{"compound": "CH3OH(ad) → CH3O(ad) + H(ad) on Cp/Ir(111) (Cp precoverage 1.9 × 10¹⁴ cm⁻²)", "system": "A = 1.61 nm²", "method": "harmonic transition-state theory on r2SCAN+rVV10//rev-vdW-DF2", "remark": "the same calculation in rev-vdW-DF2 missed its lab check on clean surfaces' barriers; the layer has a lower arrangement that the search missed", "200 °C forward rate constant, log10(k/s⁻¹)": 7.0, "300 °C forward rate constant, log10(k/s⁻¹)": 7.8, "400 °C forward rate constant, log10(k/s⁻¹)": 8.3, "log10 of the reverse rate constant in s⁻¹ at 300 °C, per site at unit coverages": 6.4}
{"compound": "w-Al0.67Sc0.33N(0001) capacitor (W(110) electrodes, shorted, V = 0)", "system": "8 cation planes thick, ordered alloy with zigzag chains of the rarer cation, bcc W strained to fit the film, abrupt single-domain model, with 1/3 N added for each outermost cation at its top interface, polarized toward the top interface, at the interface that the polarization points toward", "method": "r2SCAN+rVV10", "remark": "not checked against measurements", "distance between the film's outermost cation plane and the first electrode plane [Å]": 2.91, "corrugation of the electrode plane nearest the film [Å]": 0.27, "net Bader charge on the half of the electrode adjacent to the interface [e/nm²]": 1.28, "average Bader charge of the film's outermost N atoms [e]": -2.05, "Δz_max of the film's N beyond its outermost cations [Å]": 1.74}
{"compound": "monoclinic Hf0.5Zr0.5O2, space group P21/c, doped with lithium (6.25% of cation sites) and containing 4.69% compensating oxygen vacancies", "system": "fully relaxed, single Hf15Zr15Li2O61 SQS", "method": "r2SCAN+rVV10", "CN_eff(O)": 3.4, "mean bond length at O sites [Å]": 2.121}
{"compound": "N incorporated interstitially just under the mixed Si–Ti termination of TiSi(210)", "system": "axes b < c < a, 1.0 N atoms/nm², most stable site up to 2.15 Å deep", "method": "rev-vdW-DF2", "frozen-host frequency of the lowest-lying of the three vibrational modes of the nitrogen atom [cm-1]": 397, "N local vibrational mode (LVM) frequency, middle of three, host frozen [cm-1]": 437, "largest of the three nitrogen vibration frequencies in the rigid-lattice approximation [cm-1]": 593}
{"compound": "interstitial O near the interface of Al2O3 on cation-terminated In0.5Ga0.5As(001)", "system": "0.7 Å into the In0.5Ga0.5As from interface 2, the lower cation-terminated (001) face of In0.5Ga0.5As against Al2O3, bonded to 1 As + 1 In at charge +2, bonded to 1 Al + 1 Ga + 1 In at charge -2", "method": "HISS", "remark": "one site in one model; the same calculation in HSE06 missed its lab check", "effective Hubbard correlation energy U of the defect at charge +1 [eV]": 0.04}
{"compound": "amorphous indium zinc oxide with an atomic In:Zn ratio of 1:2", "system": "O atom (bonded to 2 In and 2 Zn at 1.98 to 2.15 Å), quenched structure 6, no defects", "method": "HSE06 on r2SCAN geometries", "remark": "such values missed their lab check; a learned potential made the glass; the sign means little, as η is near 1", "C_Q (e²qQ/h) of ¹⁷O [MHz]": -1.98}
{"compound": "α-Al2O3", "space_group": "R-3c", "system": "Zn on Al's site next to interstitial H, net spin 0 μB at charge 0 and 1 μB at charge -1, in a metastable form at charge -1", "method": "HISS", "remark": "one charge is never the lowest (negative U); such values missed their lab check", "vertical optical ionization energy, electron to the conduction band, initial charge state -1 [eV]": 6.86, "photon energy of vertical emission on hole capture at charge -1, if radiative [eV]": 2.58}
{"compound": "SiF3-CH2OH cluster (modelling a low-k film, as deposited or after a plasma) undergoing Si-C bond cleavage by F⁻ in water", "system": "3 added explicit waters, c(etchant) = 1 mol/L, along the associative path", "method": "r2SCAN-D4/SMD//B3LYP-D4", "remark": "this method missed its lab check", "relative Gibbs energy of the pre-reactive complex (25 °C, separated reactants as zero) [kJ/mol]": 20.2, "Gibbs free energy of the first intermediate (adduct) relative to the separated reactants at 25 °C [kJ/mol]": -32.9, "ΔG‡(TS2) with respect to the separated reactants for Si–O bond formation at 25 °C [kJ/mol]": -8.3, "Gibbs free energy change from the separated reactants to the second intermediate, an adduct, at 25 °C [kJ/mol]": -13.6, "G_rel(TS3) referenced to separated reactants, Si-C bond cleavage plus H transfer, 25 °C [kJ/mol]": 76.6, "Gibbs free energy change from the separated reactants to the product complex at 25 °C [kJ/mol]": -143.4}
{"compound": "a shorted capacitor of wurtzite Al0.67Sc0.33N (0001) between Ti-ended TiN(111) electrodes", "system": "8 cation planes thick, ordered alloy with zigzag chains of the rarer cation, rock-salt TiN strained to fit the film, abrupt single-domain model, polarized from bottom to top, with one added H atom in the layer of cation plane 2 from the bottom, one per 55 Å², neutral cell", "method": "r2SCAN+rVV10", "remark": "not checked against measurements; the electrode is strained by up to 5.6%", "E_f of the added H vs. H2 at 0 K (uncorrected) [eV]": 1.71, "Bader electron transfer from the defect to the bottom electrode atoms": 0.37, "Bader electron transfer from the defect to the top electrode atoms": 0.00, "Bader charge of the added H [e]": 0.36}
{"compound": "amorphous SiO2 with a surface OH density of 4.1 nm⁻²", "system": "band of the scissor of CH2 bonded to C and N (mixed with the antisymmetric deformation of CH3 bonded to C; antisymmetric deformation of CH3 bonded to N; one mode per cell) at the reacting site before the step (O)2Hf(NEtMe)2* + H2O → (O)2Hf(NEtMe)(OH)* + HNEtMe (earlier: Hf(NEtMe)4 binds at O-H and loses NEtMe as HNEtMe, then the grafted group loses NEtMe as HNEtMe to another O-H), simulation cell of 1.5 nm²", "method": "DFT-PBEsol", "remark": "such values missed their lab check in r2SCAN+rVV10; one small patch, and a learned potential made the glass", "vibrational frequency in the harmonic approximation [cm-1]": 1440}
{"compound": "ZrCl4 adsorbed on bare monoclinic WO3(001)", "system": "coverage 0.92 per nm², intact", "method": "r2SCAN+rVV10", "deformation energy of the surface [eV]": 0.91, "E(adsorbate in adsorbed geometry) − E(relaxed free adsorbate) [eV]": 0.71, "interaction energy between the distorted adsorbate and distorted surface [eV]": -3.23, "E_ads,nl (nonlocal dispersion part of the adsorption energy) [eV]": -0.59, "change in zero-point vibrational energy on adsorption [eV]": 0.03, "highest normal-mode wavenumber of the adsorbate in the harmonic approximation [cm-1]": 403}
{"compound": "Si on C's site near the interface of SiO2 on the polar faces of 4H-SiC (model 3)", "system": "6.4 Å into the 4H-SiC from interface 1, the Si face, (0001), of 4H-SiC against SiO2, at a site bonded to 4 Si", "method": "DFT-r2SCAN", "remark": "one site in one model; the same calculation in HSE06 missed its lab check", "(+1/0) charge transition level above the VBM of 4H-SiC [eV]": 0.13}
{"compound": "bilayer of GaSe-type Ga2SSe (S-Ga-Ga-Se from the bottom) on H-MoTe2 sliding from AbA BccB to AbA CaaC stacking", "system": "stacking notation starts at the bottom, capitals mark anions, common in-plane lattice imposed on the layers", "method": "r2SCAN+rVV10", "remark": "not checked against measurements", "unit cell length a [Å]": 3.600, "biaxial strain of the H-MoTe2 layer [%]": 1.8, "biaxial strain of the GaSe-type Ga2SSe (S-Ga-Ga-Se from the bottom) layer [%]": -1.76, "magnitude of the electrostatic potential step across a lone GaSe-type Ga2SSe layer on this lattice [V]": 0.215, "Δ(V_vac,top − V_vac,bottom) [mV]": 55.6, "out-of-plane 2D switchable polarisation (magnitude of ΔPz/2) [pC/m]": 0.246}
{"compound": "substitutionally I-doped w-CdS (P6₃mc), I_S at 1.39% site fraction of the S sublattice, 2.8×10²⁰ cm⁻³", "system": "neutral dopants in a periodic supercell, lattice constants fixed at the undoped r2SCAN+rVV10 values, without SOC", "method": "DFT-r2SCAN", "remark": "not checked against measurements", "Fermi level position above the CBM [eV]": 0.676}
{"compound": "surface obtained by adding 21.2 F atoms per nm² to bare W(110)", "system": "recoil ejection of F from the surface, outermost F atom with 1 F-W bond to the surface, recoil along the outward surface normal, 0.85 nm² cell, 0 K", "method": "r2SCAN molecular dynamics", "remark": "this method missed its lab check on differences between elements' cohesive energies", "critical recoil energy [eV]": 6.58, "ratio of the threshold recoil energy Tth to the fixed-atom removal energy E_rem": 1.03}
{"compound": "a-In–Ga–Zn–O with cation ratio In:Ga:Zn = 3:2:1", "system": "In atom (bonded to 5 O; 3.96 Å from the defect) at an O vacancy (charge +2; the missing O was bonded to 1 In and 2 Ga; nearest metals Ga at 1.7 Å, In at 2.4 Å, Ga at 2.9 Å, Ga at 3.0 Å and In at 3.4 Å)", "method": "HSE06 on r2SCAN geometries", "remark": "such values missed their lab check, which had only other elements; a learned potential made the glass; includes a lasting rearrangement of the glass", "quadrupole coupling constant C_Q of ¹¹⁵In [MHz]": -197}
{"compound": "In2O3(111) (bixbyite, hydroxylated, bridging OH: 3.4 nm⁻²)", "system": "adsorbed product of the step O-GaMe2* + H2O → O-GaMe(OH)* + CH4 (earlier: GaMe3 binds at O-H and loses Me as CH4), 0.56 nm⁻² coverage", "method": "r2SCAN on r2SCAN+rVV10 geometries", "remark": "the product may have lower forms", "change in vacuum level on adsorption (after minus before) [eV]": 0.26}
{"compound": "PH3(ads) → PH2(ads) + H(ads) on CoSi2(110) with mixed Co/Si termination", "method": "r2SCAN+rVV10//rev-vdW-DF2", "remark": "the same calculation in rev-vdW-DF2 missed its lab check", "Ea from the adsorbed reactant [eV]": 0.74, "ETS − E(gas-phase reactant) [eV]": -0.79}
{"compound": "Hf2Si2O5N2 glass", "system": "reaction Si-O + NH3 → Si-NH2 + H-O of one molecule with one Si-O bond, one 1.59 Å Si–O bond chosen for a low transition state, attacked Si bonded to 3 O and 1 N, leaving O bonded to 1 Si and 1 Hf at 132° to the bond", "method": "PBE0-D3(BJ) on r2SCAN+rVV10 geometries", "remark": "barely checked against measurements; a learned potential made the glass; other bonds change too; probably about 0.2 eV too low, to judge by coupled cluster on molecules; the search is unsure in glasses with a metal; the highest of 3 saddles; includes the molecule's move from another atom, where it may react more easily", "activation energy Ea from the lowest-energy pre-reaction state at the bond [eV]": 1.88}
{"compound": "amorphous In-Ga oxide (In:Ga = 1:1)", "system": "O atom (bonded to 2 In and 1 Ga; 2.63 Å from the defect) at an O vacancy with one H 3.2 Å away (charge -1; as H on metal; the missing O was bonded to 3 In and 1 Ga; the metals nearest to the vacant site are Ga at 1.7 Å, In at 1.8 Å, In at 2.5 Å, Ga at 3.6 Å and Ga at 3.7 Å)", "method": "LAK on r2SCAN geometries", "remark": "such values missed their lab check; a learned potential made the glass; metals trap two of the electrons, and in HSE06 such forms are almost never as stable as charge +1", "C_Q (e²qQ/h) of ¹⁷O [MHz]": 5.19}
{"compound": "ZrCl4* + H* → ZrCl3* + HCl* on Al-terminated D0₂₃-ZrAl3(110)", "method": "RPBE//rev-vdW-DF2", "remark": "this method puts whole depositions too far uphill", "reaction energy for separately adsorbed reactants and products [eV]": 2.01}
{"compound": "Pt", "space_group": "Fm-3m, no. 225", "system": "(2 2 1) facet, unreconstructed (111) vicinal", "method": "LDA on rescaled PBEsol geometries", "remark": "not checked against measurements", "vacuum work function [eV]": 5.84, "observed": "Pt (Fm-3m): work function = 5.32 eV (effective work function)"}
{"compound": "monoclinic ZrO2, space group P21/c, doped with strontium (6.25% of cation sites) and containing 3.12% compensating oxygen vacancies", "system": "Zr30Sr2O62 SQS supercell, one configuration, matched to the polar phase's (001) plane at -2% biaxial strain, own lowest-energy orientation", "method": "DFT-r2SCAN", "remark": "not checked against measurements", "total energy relative to the ferroelectric orthorhombic (Pca2_1) film [meV per formula unit]": -0.1}
{"compound": "gas-phase oxidative addition MoHCp(CO)2 + CH3CH2I → MoH(C2H5)CpI(CO)2", "method": "transition-state theory with Eckart tunneling on ωB97M-V//ωB97X-D3(BJ)", "remark": "this method missed its lab check on rates; may be far slower at low pressure; backside and radical paths weren't searched", "common logarithm of the limiting high-pressure reaction probability per collision at 100 °C": -11.4, "common logarithm of the limiting high-pressure reaction probability per collision at 200 °C": -10.3, "common logarithm of the limiting high-pressure reaction probability per collision at 300 °C": -9.6, "common logarithm of the limiting high-pressure reaction probability per collision at 400 °C": -9.0}